{"formula": "low-density amorphous InGaZnO4 (5.24 g/cm³)", "case": "O atom (neighbours Ga at 1.79 Å (which has 4 O), Ga at 1.92 Å (5 O), In at 2.23 Å (4 O); 3.41 Å from the defect) at an O vacancy with one H 3.9 Å away (charge 0; as H on metal; the missing O was bonded to 1 In, 2 Ga and 1 Zn; the metals nearest to the vacant site are In at 2.0 Å, Zn at 2.3 Å, Zn at 2.4 Å, In at 2.6 Å and Zn at 3.5 Å)", "xc": "HSE06 on r²SCAN geometries", "remark": "a learned potential made the glass; it may ionize in a larger cell; this form is never the stable one in HSE06", "net s spin on the atom (in its PAW sphere) [electrons]": 0.005, "net p spin on the atom (in its PAW sphere) [electrons]": 0.034}